Calculations on a (11-20)-oriented surface of Ba4SiGe [#166] (11.1 Å thick layer) with DFT (PBEsol) yield a surface energy of 0.48 J/m².